DFT results

r²SCAN-D4//ωB97X-D3(BJ) gives the vapor-phase conversion of IrH(CO)$_{4}$ and CH$_{3}$ into Ir(CO)$_{4}$ and CH$_{4}$ by an abstraction mechanism (remark: the same calculation in ωB97M-V missed its lab check on activation energies; strong spin-orbit coupling is left out) an enthalpy of activation at 298 K (doublet pathway, from separated reactants) of -4.1 kJ mol⁻¹.

ωB97M-V//ωB97X-D3(BJ) predicts that the gas-phase protolysis SiH2Cl2 + HCOOH → SiH2ClOCHO + HCl (remark: this method missed its lab check on activation energies) has a singlet TS enthalpy relative to isolated reactants (T = 298 K) of 60.5 kJ mol⁻¹.

r²SCAN-D4//PBE0-D3(BJ) predicts that the gas-phase reaction Rh(iPr-amd)3 + H2 → RhH(iPr-amd)2 + HiPr-amd (iPr-amd: N,N'-diisopropylacetamidinato) (remark: not checked against measurements; oxidative addition wasn't searched) has an enthalpy of activation at 298 K (one step, relative to separated reactants) of 120.2 kJ mol⁻¹.

PBE0-D3(BJ)//ωB97X-D3(BJ) predicts that the gas-phase ligand exchange Rh(acac)(cod) + SiH2Cl2 → Rh(cod)Cl + SiH2ClOC(CH3)(CHC(CH3)(O)) (acac: acetylacetonate, cod: 1,5-cyclooctadiene) (remark: not checked against measurements; the saddle lies below the separated products) has a singlet TS enthalpy relative to isolated reactants (T = 298 K) of 50.5 kJ mol⁻¹.